DFT results

| Compound | Space group | Functional | Result |
|---|---|---|---|
| monoclinic Ni3Pd2Ag3 | C2 | DFT-PBEsol | average distance d_avg from Pd to the 12 nearest atoms 2.694 Å; average distance d_avg from Ni to the 12 nearest atoms 2.688 Å |
| monoclinic Co4Fe4Pd3PtNi4 | C2/m | DFT-PBEsol | average distance d_avg from Pd to the 12 nearest atoms 2.563 Å; average distance d_avg from Pt to the 12 nearest atoms 2.565 Å |
| orthorhombic Ag4Cu3Pd3 | Cmmm | DFT (r2SCAN) | average distance d_avg from Pd to the 12 nearest atoms 2.751 Å |
| triclinic Fe2Co4Ni3Pd | P1 | DFT-PBEsol | average distance d_avg from Pd to the 12 nearest atoms 2.529 Å |